B33 AlZr, r2SCAN structure, axes a < c < b; LAK + Boltzmann transport with a constant mean free path (remark: the same calculation in r2SCAN missed its lab check; so anisotropic that a polycrystal's value can lie far from the mean); apparent carrier concentration from the magnitude of the mean Hall coefficient at 295 K 1.29 ×10²² cm⁻³; Hall-effect mobility at 295 K per nm of carrier mean free path 3.71 cm² V⁻¹ s⁻¹
Al2Ta3C (P4_132), r2SCAN structure; PBEsol + Boltzmann transport with a constant mean free path (remark: the same calculation in r2SCAN missed its lab check); apparent carrier concentration from the magnitude of the mean Hall coefficient at 295 K 0.422 ×10²² cm⁻³; Hall-effect mobility at 295 K per nm of carrier mean free path 4.11 cm² V⁻¹ s⁻¹